Calculated properties

formula, space group, system, method, remark, result
hexagonal La₂O₃, -, "point defect Cr_La, charge -2, spin 5/2, about C1 symmetry, nucleus: La with 7 O at 2.39 to 2.76 Å, 5.4 Å from the atom with the most spin", HSE06, hardly checked against measurements for such a metal; this charge is never the stable one; the ground state is unsure; the isotropic part lacks core polarization, ¹³⁹La Fermi contact hyperfine coupling 2.44 MHz; anisotropic HF constant b of ¹³⁹La (defined by A∥ = a + 2b) 0.26 MHz
near-interfacial O_i defect in an a-HfO₂/a-InGa₃Zn₂O₈ stack, -, "0.0 Å into a-HfO₂ from interface 2, q = +2: 2 O neighbours, q = -2: 2 Hf + 1 In + 1 Zn neighbours", r2SCAN, one site in one model; the glass itself may hold the carrier; includes a wider rearrangement of the stack; the defect moves or rebonds away from this site; not converged with the cell's size; the same calculation in HSE06 missed its lab check, 0/-2 CTL referenced to the VBM of amorphous InGa₃Zn₂O₈ 0.79 eV
cubic Y₂O₃, -, "point defect Co_Y, charge -2, spin 1, on the Y site with 6 O at a mean 2.28 Å, about C1 symmetry, nucleus: Y with 6 O at 2.21 to 2.36 Å, 3.26 Å from the atom with the most spin", r²SCAN on HSE06 geometries, -, site spin magnetisation (Voronoi-cell integration) -0.026 electrons
Si(111):H, -, "reaction SnCl2(g) + H* → SnHCl2* (insertion in a surface bond) at a surface Si atom, 1.15 nm² surface cell", HSE06-D3(BJ)//r²SCAN+rVV10 with a ωB97M-V cluster correction, not checked against measurements, ΔE‡ relative to the adsorbed reactants 1.57 eV; barrier height measured from the separated reactants 1.03 eV; reverse barrier height 1.57 eV; largest energy rise from any state to any later state along the reaction coordinate 1.57 eV
gaseous GaH(OH)2, -, name: hydridodihydroxogallium, binary-encounter-Bethe (BEB) theory on Hartree-Fock orbitals with an ωB97M-V threshold, this method missed its lab check, total electron-impact ionization cross section at the peak 6.62 Å²
silyl-transfer reaction Ti(CH₃)Cl₃ + SiHCl₃ → Ti(SiCl₃)(CH₃)Cl₂ + HCl in the gas phase, -, -, PW6B95-D3(BJ)//ωB97X-D3(BJ), not checked against measurements, enthalpy barrier at 298 K with respect to the free reactants on the singlet potential energy surface 183.9 kJ/mol
ZrSi2, Cmcm, "free-standing 0.84 nm thick (110) film, 14 atomic layers, both faces Si-terminated and cut 0.37 Å above the next Si layer, 300 K, current along [001]", PBEsol on rescaled r²SCAN geometries, not checked against measurements, ballistic electrical conductance per unit width with a rigid -0.2 eV shift of the Fermi level 4.80 G₀/nm; ballistic electrical conductance per unit width with a rigid -0.1 eV shift of the Fermi level 3.92 G₀/nm; ballistic electrical conductance per unit width with a rigid +0.1 eV shift of the Fermi level 4.60 G₀/nm; ballistic electrical conductance per unit width with a rigid +0.2 eV shift of the Fermi level 3.63 G₀/nm
zinc-blende GaP, F-43m, "Re on Ga's site, charge 0, atom: P with 1 Re at 2.29 Å and 3 Ga at 2.38 to 2.39 Å, 2.3 Å from the defect", r2SCAN, -, P Bader charge q (ground state) -0.67 e; Δq_Bader(P) relative to the pristine bulk 0.13 e
adsorbed Mn cluster of size n = 4 on Rh(111), -, "adsorption only, no surface reaction", r²SCAN+rVV10, this method missed its lab check; the slab's magnetism may be an artefact, energy of the heaped or upright form relative to the flat-lying form 2.01 eV
unsupported ultrathin film of rutile-phase GeO₂ (P42/mnm) consisting of 10 cation planes parallel to (101), -, clean surface, one-shot HSE06 on r²SCAN+rVV10 orbitals and geometries, not checked against measurements, surface energy σ (mean of both faces) 1.61 J/m2; total energy minus that of the bulk rutile (P42/mnm) phase 233.1 meV per cation
rocksalt MgO, -, "point defect Au_Mg, charge 0, spin 1/2, about D4h symmetry, nucleus: Mg with 6 O at 2.09 to 2.12 Å, 2.99 Å from the atom with the most spin, mean of 4 alike", HSE06, the isotropic part lacks core polarization, isotropic part of the ²⁵Mg hyperfine tensor 0.78 MHz; ²⁵Mg axial hyperfine parameter b (A∥ = a + 2b) -0.10 MHz
reaction Sc(Me-amd)Cp2(g) + 3/2 SiCl4(g) → ScSi(s) + 1/2 SiCl2(g) + 7 C2H2(g) + N2(g) + 5 HCl(g), -, "Me-amd: N,N'-dimethylacetamidinate", ωB97M(2) with measured sublimation enthalpies and rev-vdW-DF2's formation energy of the solid, the same calculation in ωB97M-V missed its lab check, heat of reaction at 298 K (ΔH) 21.30 eV
amorphous In-Ga-Zn-O (In:Ga:Zn = 2:3:1), -, "O atom (of a hydroxyl; neighbours Ga at 1.97 Å (which has 5 O), Ga at 1.97 Å (5 O); H at 0.974 Å; 0.97 Å from the defect) at interstitial H (charge +1; as a hydroxyl; nearest metals Ga at 2.4 Å, Ga at 2.5 Å, Ga at 2.9 Å, Ga at 2.9 Å and In at 3.4 Å)", r2SCAN, "not checked against measurements; a learned potential made the glass; without the cell's charged background, about 0.2 eV higher per unit of positive charge; with the core hole its sign may differ", "O 1s binding energy shift in the initial-state approximation, relative to the O mean in the pristine film 0.78 eV; O 1s binding energy shift without final-state effects, relative to the same atom in the absence of the defect 0.66 eV"
hydrogen interstitial (H_i) in a-In-Al-Zn-O with In:Al:Zn = 3:1:2, -, -, HSE06 (relaxed in HSE06), a learned potential made the glass; probably too shallow; leaves out levels buried in the valence band, "standard deviation over sites of the occupied Kohn-Sham level of H, charge -1 0.19 eV"
Pca2_1 HfO₂ (100) slab in vacuum (6 cation layers), -, "polarization axis c, 1×2 in-plane supercell, no surface passivation, 2 Hf replaced by Sm plus 1 O vacancy per 51 Å², substitution one cation layer below the outermost", r²SCAN+rVV10, not checked against measurements, "E_sol, Sm from bixbyite Sm₂O₃, monoclinic HfO₂ given off 0.600 eV per Sm; change in vacuum-level discontinuity on dopant incorporation (surface near the dopants minus remote surface) -0.66 eV"
bixbyite In₂O₃ exposing an adsorbate-free (111) plane, -, "Cl atom (in Cl2HSi; bonded to Si; Cl-Si 2.02 Å) of reacted SiHCl3 (split into Cl2HSi (on O) and Cl (on In)), surface coverage 0.56 nm⁻²", r²SCAN on r²SCAN+rVV10 geometries, other products may be lower, "ground-state q_Bader(Cl) -0.74 e; net Bader charge of the core-ionized chlorine atom, core-hole charge included 0.04 e; change in adsorbate Bader electron population from the ground state to the core-hole state (overestimates electron transfer) 0.14"